Calculated properties

[r²SCAN] CdP (Pbca), no spin: density = 5.53 g/cm³, cohesive energy = 2.37 eV/atom
[HSE] In3WO7 (Cmcm, #63): density = 7.64 g/cm³, energy above competing phases = 124 meV/atom
[r²SCAN] LuSnSbO6 (P312, #149): density = 7.42 g/cm³, energy above competing phases = 31 meV/atom, cohesive energy = 5.35 eV/atom
[r²SCAN+rVV10] anti-Th3P4-type Nd4Sb3: density = 7.39 g/cm³, energy above competing phases = 9 meV/atom, states at Fermi level = 0.99 per eV per atom
[r²SCAN+rVV10] Ge2Sb2Se5 (P-3m1, #164): density = 5.81 g/cm³, energy above competing phases = 41 meV/atom, cohesive energy = 3.25 eV/atom
[r²SCAN+U] InV3O8 (P1, #1): density = 4.41 g/cm³, energy above competing phases = 88 meV/atom
[r²SCAN+rVV10] Rh2SnSb (Pmc21): density = 10.11 g/cm³, energy above competing phases = -22 meV/atom, cohesive energy = 5.05 eV/atom, states at Fermi level = 0.17 per eV per atom
[r²SCAN+rVV10] GaSiAs (Imm2): density = 4.41 g/cm³, energy above competing phases = 58 meV/atom, cohesive energy = 3.87 eV/atom